{"compound": "CoSi", "space_group": "P213, no. 198", "system": "one I atom captured by the Si monovacancy, I coordinated by 7 Co and 6 Si", "method": "r2SCAN", "remark": "rough, from a coarse k-mesh", "defect relaxation volume [Å³]": 11.4}
{"compound": "β-Ga2O3", "space_group": "C2/m", "system": "S on O's site next to Zn on Ga's site, in its lowest form at each charge", "method": "HSE06", "remark": "not checked against measurements", "V_rel (q = +1, EF = VBM) [Å³]": 12.6, "charge-state +1 relaxation volume, Fermi level pinned to the conduction band edge [Å³]": 20.0, "slope of defect formation energy vs. (001) biaxial tensile strain, charge state +1, Fermi level at VBM [meV/%]": -139, "strain derivative of the defect formation energy under uniaxial tension along [100], charge state +1, Fermi level at the VBM [meV/%]": 16}